{"compound": "tetragonal SrWO4", "method": "r²SCAN", "calculated band gap [eV]": 4.84}
{"compound": "Al7 Nb2 Ni2 Ta1", "space_group": "#8", "system": "at 16 gigapascals", "method": "HSE", "calculated band gap [eV]": 0.00}
{"compound": "Mg2LaTaO6", "space_group": "R-3", "method": "r²SCAN", "calculated band gap [eV]": 4.81}
{"compound": "S7 Se3 Sn1 Zr4", "space_group": "#156", "method": "GW (G₀W₀@PBEsol)", "calculated band gap [eV]": 1.19}
{"compound": "As4 Ca1", "space_group": "#14", "method": "r²SCAN", "calculated band gap [eV]": 0.68}
{"compound": "coesite (SiO2)", "space_group": "C2/c", "system": "+2% biaxial strain in the (100) plane", "expt.": "unstrained SiO2 (phase not stated): band gap = 9.0 eV (indirect)", "method": "evGW0@r2SCAN", "calculated band gap [eV]": 9.04}
{"compound": "C4H10N4S2", "space_group": "#14", "method": "HSE06+D3", "calculated band gap [eV]": 4.70}
{"compound": "Hf1 Sb1", "space_group": "#63", "method": "BEEF-vdW", "calculated band gap [eV]": 0.00}